Simulation summary

According to vdW-DF-cx, In5CPN3 (space group Cm, #8) (remark: doubtful: the cells may differ in a second way, such as a distortion that only some of them made, so their differences needn't come from the stated change) has a D(E) averaged from about 0.4 eV below to about 0.4 eV above EF of 0.313 states/eV per atom.
At the r2SCAN+rVV10 level, Fe at the Ti position (FeTi) (6-fold site) in Ti4Cu2O (space group Fd-3m, #227) (1 in every 16 substituted) shows a largest single-site spin moment (m_max) of 3.024 μ_B.